cubic double perovskite OsCaBa₂O₆, neutral antisite Ca on the Ba sublattice, pure-element reservoirs, 30-atom supercell by PET-OMat-S (machine-learned potential) => formation enthalpy 0.70 eV
ordered Sn₀.₁Ge₀.₇Si₀.₂ (space group Cm, No. 8) by r2SCAN meta-GGA => density of states within about 0.4 eV of the Fermi energy 0.034 states/eV per atom
Ni₃Fe₂Mn (space group Pmmm, No. 47) by MACE-MPA-0 (machine-learned potential) => average volume per atom 11.5 Å³ per atom
FeCo3 (space group Pm-3m) by DFT-LDA => magnetic moment per atom 1.83 μ_B/atom